Q: What does PBEsol+DMFT give for RuCoAl (Cmcm) (+0.8% biaxial strain in the (001) plane)?
A: The largest local d moment surviving at long times in the paramagnet is 1.196 μB, the largest unscreened (instantaneous) d-shell local moment is 1.741 μB and the mass enhancement m*/m is 2.708.

Q: What does r2SCAN+D3(BJ) give for TlSnSe3 (P-31m) (remark: without LO-TO splitting)?
A: The maximum zone-center phonon frequency (no LO-TO splitting) is 237 cm-1.